Calculated properties

Calculations on neutral interstitial N in tetragonal Sc3InAl2N6 (space group P4mm, No. 99) (48-atom cell) with r²SCAN0 (remark: doubtful) yield a net spin magnetic moment per cell of 0.500 μ_B and a maximum local spin moment of 0.076 μ_B. Calculations on a Hf dopant on a Ti site (site 1 of 3) in hexagonal TiMoN2 (space group P-6, No. 174) (16.7% Hf) with DFT-r2SCAN yield an electronic DOS in a window of about ±0.4 eV centered on the Fermi energy of 0.170 states/eV per atom.